Ga3AuZr2 (space group Fmmm, No. 69) by r2SCAN meta-GGA -> d_NN(Ga–Ga) 2.50 Å, Au–Ga nearest-neighbor distance 2.53 Å, Zr–Ga nearest-neighbor distance 2.98 Å, Zr–Au nearest-neighbor distance 2.99 Å
VAmBaO4 (space group I4mm, No. 107) by r²SCAN+U -> magnitude of m_s(Am) with SOC 5.55 Bohr magnetons, magnitude of m_s(V) with SOC 1.33 Bohr magnetons, total m_s (with SOC) 7.84 μB per formula unit
AmLiSe2 (space group R-3m, No. 166) by r2SCAN meta-GGA -> magnitude of m_s(Am) with SOC 5.79 Bohr magnetons, magnitude of m_s(Se) with SOC 0.12 Bohr magnetons, total m_s (with SOC) 5.86 μB per formula unit
InZn2La3 (space group P4/mmm, No. 123) by r2SCAN meta-GGA -> theoretical band gap 0.0 eV
Mg3InGa (space group P21/m) by r2SCAN meta-GGA -> interband ε_2 at 0.5 eV 119, interband ε_2 at 0.75 eV 98, interband ε_2 at 1 eV 72, interband ε_2 at 1.25 eV 51, interband ε_2 at 1.5 eV 43, interband ε_2 at 2 eV 21
Y2ZnSe (space group R-3m) by r2SCAN meta-GGA -> optical dielectric constant (real part, 633 nm) -0.79, absorptive part ε_2 of the complex permittivity for 633 nm light 12
ZnGa4Al (space group C2/c) by r2SCAN meta-GGA -> bare plasma frequency ω_pl 7.70 eV, rms band velocity at the Fermi level 10.6 ×10⁵ m/s, product of resistivity and mean free path 9.55 ×10⁻¹⁶ Ω m², plasma frequency along the direction where it is lowest 6.76 eV, maximum Drude plasma frequency 8.71 eV, product of bulk resistivity and mean free path (ρ_0λ) along the optimal axis 7.82 ×10⁻¹⁶ Ω m²
Ni6Nb5Ta2 (space group R-3m, No. 166) by r2SCAN meta-GGA -> elastic stiffness constant C11 359 GPa, elastic stiffness constant C12 148 GPa, elastic stiffness constant C13 143 GPa, elastic stiffness constant C33 366 GPa, elastic stiffness constant C44 77.8 GPa, elastic stiffness constant C14 2.7 GPa